* Mo(110) with adsorbed SiH3N(CH3)2: r2SCAN+rVV10//rev-vdW-DF2 (remark: the same calculation in rev-vdW-DF2 missed its lab check on binding energies; some starts fell apart, so it may be short-lived) harmonic free energy of adsorption at 10 Pa (200 °C) -1.92 eV, harmonic free energy of adsorption at 10 Pa (300 °C) -1.62 eV, harmonic free energy of adsorption at 10 Pa (400 °C) -1.32 eV